Calculated properties

gas-phase ion-pair formation e⁻ + SiCl2(NHMe2) → SiCl(NHMe2)⁺ + Cl⁻ + e⁻
functional: PBE0-D3(BJ)//ωB97X-D3(BJ)
remark: not checked against measurements
reaction threshold energy from thermochemistry at 0 K: 6.89 eV